{"formula": "Pd5InSe", "sg": "P4/mmm", "case": "S substituting for Se, 1 in 4", "xc": "r2SCAN-L", "DOS within ~0.4 eV of EF [states/eV per atom]": 0.426}
{"formula": "MnAl6", "sg": "Cmcm", "case": "Mo substituting for Mn, 1 in 4", "xc": "GGA-PBEsol", "DOS within ~0.4 eV of EF [states/eV per atom]": 0.375}